Calculated properties

r²SCAN gives an O atom (bonded to 3 In and 1 Zn; 3.94 Å from the defect) at an O vacancy (charge 0; the missing O was bonded to 3 In; nearest metals In at 1.6 Å, In at 2.0 Å, In at 2.4 Å, Zn at 3.1 Å and In at 3.5 Å) in amorphous In-Zn oxide (In:Zn = 2:1) (remark: not checked against measurements; a learned potential made the glass; with the core hole its sign may differ) an initial-state oxygen 1s core-electron binding energy minus its mean value in the film without defects of 0.25 eV and a ΔEB(O 1s, initial state) with respect to the same site in the defect-free cell of 0.07 eV. r²SCAN predicts that an O atom (bonded to 3 Ga; 3.66 Å from the defect) at interstitial H (charge -1; as H on metal; nearest metals Ga at 1.6 Å, Ga at 2.3 Å, Ga at 3.0 Å, Ga at 3.1 Å and Ga at 3.2 Å) in Ga2O3 with an amorphous structure (remark: not checked against measurements; a learned potential made the glass; usually not the lowest form at this charge; without the cell's charged background, about 0.2 eV higher per unit of positive charge; with the core hole its sign may differ) has an initial-state oxygen 1s core-electron binding energy minus its mean value in the film without defects of -0.19 eV and a ΔEB(O 1s, initial state) with respect to the same site in the defect-free cell of -0.65 eV. r²SCAN gives an O atom (bonded to 1 In, 1 Ga and 1 Zn; 1.73 Å from the defect) at an O vacancy holding two H (charge 0; as one H on metal and a hydroxyl; the missing O was bonded to 3 In; nearest metals In at 2.0 Å, In at 2.2 Å, In at 2.3 Å, Zn at 3.0 Å and In at 3.2 Å) in amorphous InGaZnO4 (remark: not checked against measurements; a learned potential made the glass; includes a lasting rearrangement of the glass; with the core hole its sign may differ) an initial-state oxygen 1s core-electron binding energy minus its mean value in the film without defects of 0.14 eV and a ΔEB(O 1s, initial state) with respect to the same site in the defect-free cell of 0.62 eV. r²SCAN predicts that an O atom (bonded to 2 In and 2 Zn; 3.21 Å from the defect) at interstitial H (charge -1; as H on metal; nearest metals Zn at 1.7 Å, Zn at 1.8 Å, In at 2.9 Å, Zn at 3.0 Å and Zn at 3.2 Å) in amorphous ternary oxide containing indium and zinc in a mole ratio of 1 to 2 (remark: not checked against measurements; a learned potential made the glass; usually not the lowest form at this charge; without the cell's charged background, about 0.2 eV higher per unit of positive charge; with the core hole its sign may differ) has an initial-state oxygen 1s core-electron binding energy minus its mean value in the film without defects of 0.20 eV and a ΔEB(O 1s, initial state) with respect to the same site in the defect-free cell of 0.00 eV. r²SCAN predicts that an O atom (bonded to 3 Zn; 3.25 Å from the defect) at an O vacancy holding one H (charge -1; as H on metal; the missing O was bonded to 1 Ga and 2 Zn; nearest metals Ga at 1.7 Å, Zn at 2.0 Å, Zn at 2.3 Å, Zn at 2.8 Å and Ga at 3.6 Å) in amorphous ternary oxide containing gallium and zinc in a mole ratio of 1 to 1 (remark: not checked against measurements; a learned potential made the glass; it may ionize in a larger cell; metals trap two of the electrons; without the cell's charged background, about 0.2 eV higher per unit of positive charge; with the core hole its sign may differ) has an initial-state oxygen 1s core-electron binding energy minus its mean value in the film without defects of -0.30 eV and a ΔEB(O 1s, initial state) with respect to the same site in the defect-free cell of 0.50 eV. r²SCAN predicts that an O atom (bonded to 2 In and 2 Ga; 3.45 Å from the defect) at an O vacancy holding two H (charge 0; as two H on metals; the missing O was bonded to 3 Ga; nearest metals Ga at 1.9 Å, Ga at 2.3 Å, Ga at 2.7 Å, Ga at 3.0 Å and Ga at 3.3 Å) in amorphous ternary oxide containing indium and gallium in a mole ratio of 1 to 2 (remark: not checked against measurements; a learned potential made the glass; includes a lasting rearrangement of the glass; with the core hole its sign may differ) has an initial-state oxygen 1s core-electron binding energy minus its mean value in the film without defects of -0.26 eV and a ΔEB(O 1s, initial state) with respect to the same site in the defect-free cell of -0.06 eV. r²SCAN predicts that an O vacancy holding two H (charge +2) in amorphous ternary oxide containing gallium and zinc in a mole ratio of 5 to 1 (remark: not checked against measurements; a learned potential made the glass; without the cell's charged background, about 0.2 eV higher per unit of positive charge; with the core hole its sign may differ) has a mean of 8 per-site averages of the initial-state O 1s XPS binding energy shift for non-hydroxyl oxygen within 4 Å of the defect, with respect to the same atoms in its absence of 0.23 eV, an initial-state O 1s core-electron binding energy shift (ΔCEBE) from the same atoms in the defect-free host, averaged over non-hydroxyl O within 4 Å of the defect, minimum of 8 sites sampled of 0.14 eV and an initial-state ΔEB(O 1s) (mean for non-hydroxyl O within 4 Å of the defect, referenced to the same atoms in the defect-free cell, highest of 8 sites) of 0.29 eV. r²SCAN predicts that an O atom (neighbours In at 2.09 Å (which has 5 O), In at 2.16 Å (6 O), In at 2.21 Å (5 O); 2.58 Å from the defect) at interstitial H (charge -1; as H on metal; nearest metals In at 1.7 Å, In at 2.0 Å, In at 3.0 Å, In at 3.3 Å and In at 3.4 Å) in amorphous In-Ga oxide (In:Ga = 3:1) (remark: not checked against measurements; a learned potential made the glass; usually not the lowest form at this charge; without the cell's charged background, about 0.2 eV higher per unit of positive charge; with the core hole its sign may differ) has an initial-state oxygen 1s core-electron binding energy minus its mean value in the film without defects of -0.02 eV and a ΔEB(O 1s, initial state) with respect to the same site in the defect-free cell of -0.46 eV.